Crystal & Method & Remark & Result \\
\hline
the gas-phase ion-pair formation e⁻ + ZrCp(NH2)2 → ZrCp(NH2)⁺ + NH2⁻ + e⁻ & r2SCAN-D4//ωB97X-D3(BJ) & not checked against measurements & thermochemical threshold energy at 0 K 9.43 eV \\
surface reaction SiHCl_ads → SiCl_ads + H_ads on single-crystal Co(0001) & optB88-vdW//rev-vdW-DF2 & the same calculation in rev-vdW-DF2 missed its lab check; the path may rise further; only an estimate, as no saddle converged; further bonds break past the saddle & activation barrier from the adsorbed reactant 0.39 eV \\